InGaZnO4 [#10], N_O, Ga and Zn ordered in rows, charge +1, spin 1, on the O site with 2 Ga and 2 Zn at a mean 1.99 Å, about Cs symmetry, nucleus: In with 6 O at 2.14 to 2.21 Å, 4.59 Å from the atom with the most spin, mean of 2 alike
functional: PBEsol on HSE06 geometries
remark: this charge is never the stable one; the isotropic part lacks core polarization
isotropic ¹¹⁵In hyperfine coupling a: -10.8 MHz
axial ¹¹⁵In hyperfine coupling b (A∥ = a + 2b): 0.76 MHz

c-In2O3, F_O–Mg_In center, charge +1, spin 1/2, on the In site with 6 O at a mean 2.18 Å, about C1 symmetry, nucleus: In with 6 O at 2.13 to 2.30 Å, 4.83 Å from the atom with the most spin
functional: hybrid DFT (HSE06)
remark: the isotropic part lacks core polarization
isotropic ¹¹⁵In hyperfine coupling a: -41.3 MHz
axial ¹¹⁵In hyperfine coupling b (A∥ = a + 2b): 1.23 MHz